{"formula": "pair of neutral Kr and Pt atoms in vacuum", "case": "vs. E_cm, classical scattering on the repulsive part of V(r), lowest state found", "xc": "scalar-relativistic LDA", "remark": "not checked against measurements", "cross section for momentum transfer at an energy of 100 eV [Å²]": 4.91, "cross section for momentum transfer at an energy of 300 eV [Å²]": 3.24, "cross section for momentum transfer at an energy of 1000 eV [Å²]": 1.87, "cross section for momentum transfer at an energy of 3000 eV [Å²]": 1.03}
{"formula": "amorphous Al2O3 with 7.2 OH per nm²", "case": "Hf atom (bonded to 4 F, and to 3 O of the surface) of intact adsorbed HfF4, coverage 0.90 per nm²", "xc": "PBEsol ΔSCF on r2SCAN+rVV10 geometries", "remark": "not checked against measurements; one small patch, and a learned potential made the glass; the surface is metastable, as it has a lower form; a bond of the surface opens; less sure for a transition metal in a compound", "Hf 4f7/2 core-level shift with respect to Hf bound to 4 F atoms in gaseous HfF4 [eV]": -3.21}
{"formula": "hydrogenated amorphous silicon carbide (SiC:H) with 42% H (modelled as Si40C44H60)", "case": "reaction Si-Si + H2 → Si-H + H-Si of one molecule with one Si-Si bond, at one 2.49 Å bond picked for a low product, with the attacked Si bonded to 3 C and 1 Si, and the leaving Si to 1 H, 2 C and 1 Si at angles of 96°, 107° and 119° to the bond", "xc": "PBE0-D3(BJ) on r2SCAN+rVV10 geometries", "remark": "the same calculation in r2SCAN+rVV10 missed its lab check on reaction energies; the glass is a bond-switching model", "ΔE_r with respect to the isolated gas molecule and the empty glass host (exothermic if < 0) [eV]": -0.82}
{"formula": "bare Ru(0001)", "case": "reaction Hf(NMe2)4 → C8H23HfN4* + H* (by C-H scission; Hf(NMe2)4 = tetrakis(dimethylamido)hafnium) at a full inhibitor layer of pyridine (bound by pyridine → pyridine*; 2.5 per nm²), 1.57 nm² cell", "xc": "r2SCAN+rVV10", "remark": "not checked against measurements; the inhibitors move aside, over an unknown barrier", "ΔE_rxn (separated reactants → adsorbed products) [eV]": -0.34}
{"formula": "gas-phase reaction YCl3(C2H4) → YCl3 + C2H4", "xc": "a collision-limit estimate on ωB97M(2)//PBE0-D3(BJ)", "remark": "not checked against measurements", "log10 of the upper-bound first-order rate constant (s⁻¹) in the high-pressure limit at 200 °C": 8.0, "log10 of the upper-bound first-order rate constant (s⁻¹) in the high-pressure limit at 300 °C": 9.5, "log10 of the upper-bound first-order rate constant (s⁻¹) in the high-pressure limit at 400 °C": 10.5}
{"formula": "bare Pt(111)", "case": "reaction H2 → H* + H*, 1.07 nm² cell", "xc": "r2SCAN+rVV10", "remark": "not checked against measurements; its electronic state is in doubt", "ΔE_rxn (separated reactants → adsorbed products) [eV]": -1.05}
{"formula": "PI(g) + e⁻ → P⁻(g) + I(g)", "xc": "CCSD(T)//ωB97X-D3(BJ)", "remark": "not checked against measurements", "thermodynamic threshold (T = 0 K) [eV]": 1.33}
{"formula": "wurtzite ZnO", "sg": "P63mc", "case": "interstitial Zn, charge +2", "xc": "r²SCAN", "remark": "such values missed their lab check, which had only other elements", "initial-state Zn 2p BE shift vs. pristine bulk (one atom, 0.0 Å from defect center) [eV]": 2.28, "initial-state Zn 2p core-level shift (CLS) in binding energy vs. pristine bulk, mean over 3 atoms 2.4 Å from the defect centre [eV]": 1.71, "initial-state Zn 2p core-level shift (CLS) in binding energy vs. pristine bulk, mean over 3 atoms 2.7 Å from the defect centre [eV]": 1.22, "initial-state Zn 2p core-level shift (CLS) in binding energy vs. pristine bulk, mean over 3 atoms 3.8 Å from the defect centre [eV]": 0.78}
{"formula": "pair of neutral Se and Tl atoms in vacuum", "case": "energetically most favorable electronic state identified", "xc": "scalar-relativistic r2SCAN", "HOMO eigenvalue at an interatomic distance of 1.4 Å [eV]": -4.24, "HOMO eigenvalue at an interatomic distance of 1.5 Å [eV]": -4.58, "HOMO eigenvalue at an interatomic distance of 1.6 Å [eV]": -4.90, "HOMO eigenvalue at an interatomic distance of 1.8 Å [eV]": -5.48, "HOMO eigenvalue at an interatomic distance of 2 Å [eV]": -5.95, "HOMO eigenvalue at an interatomic distance of 2.2 Å [eV]": -6.00}
{"formula": "free-standing (001) slab of polar orthorhombic (Pca21) HfO2 with 6 cation layers", "case": "polar c axis, 1×2 cell, 2 OH⁻ on the P+ face, 2 H⁺ on the P− face and 1 Si_Hf per 52 Å², Si in the P+ surface cation layer", "xc": "LDA on r2SCAN+rVV10 geometries", "remark": "not checked against measurements; sensitive to the arrangement of H", "doping-induced shift of the vacuum level at the positive polar face relative to that at the negative polar face [eV]": -0.22}
{"formula": "RhAs", "sg": "Pnma", "case": "r2SCAN structure, axes b < a < c", "xc": "GGA-PBEsol", "Sharvin conductance per unit area through the (001) plane [×10¹⁵ S/m²]": 0.444, "Sharvin conductance per unit area through the (100) plane [×10¹⁵ S/m²]": 0.289, "Sharvin conductance per unit area through the (010) plane [×10¹⁵ S/m²]": 0.381, "Sharvin conductance per unit area through the (110) plane [×10¹⁵ S/m²]": 0.367, "Sharvin conductance per unit area through the (101) plane [×10¹⁵ S/m²]": 0.367, "Sharvin conductance per unit area through the (011) plane [×10¹⁵ S/m²]": 0.406}
{"formula": "gaseous Co(cod)(C5H5)", "case": "from the crystal with space group P21/c, 4 formula units per primitive cell", "xc": "rev-vdW-DF2", "permanent dipole moment [D]": 0.13, "lowest harmonic wavenumber [cm-1]": 6, "average Co-C bond distance [Å]": 2.048}